Computed values

At the r²SCAN on r²SCAN+rVV10 geometries level, a free-standing (101) slab of polar orthorhombic (Pca21) ZrO2 with 8 cation layers (polar c axis, coverage of 2 H2O per 37 Å² on each face) (remark: not checked against measurements; includes the effect of the field from its faces' net charge; it may have no barrier to the lower form; only metastable) shows a surface excess energy per unit area relative to the parent crystal and gaseous H2O at 0 K, averaged over both sides of 0.443 J m-2 and an energy above the monoclinic bulk (space group P21/c), with H2O referenced to the free molecule at 0 K of 178.2 meV per cation.
At the one-shot HSE06 on r²SCAN+rVV10 orbitals and geometries level, a free-standing (011) film of 4 cation layers cut from polar orthorhombic (Pmn21) HfO2 (indexed on a 3.4 × 5.1 × 3.8 Å cell, bare, faces named by its polarization as cut) (remark: not checked against measurements; the film left that phase as it relaxed, and what it became depends on the search) shows a slab energy in excess of the bulk crystal divided by the total area of both surfaces of 0.816 J m-2 and a total energy relative to the bulk m-phase (P21/c) of 412.7 meV per cation.
According to r²SCAN+rVV10, a free-standing (101) film of 8 cation layers cut from polar orthorhombic (Pca21) Hf0.5Zr0.5O2 (polar axis c, Hf and Zr in alternate planes, at +1.5% biaxial strain, bare) (remark: not checked against measurements; includes the effect of the field from its faces' net charge; it may have no barrier to the lower form; only metastable) has a slab excess energy over the equally strained bulk, divided by the combined area of both faces of 2.099 J m-2, a formation energy from unstrained monoclinic (P21/c) bulk of 676.7 meV per cation and an energy relative to the most stable structure found for this film of 53 meV per cation.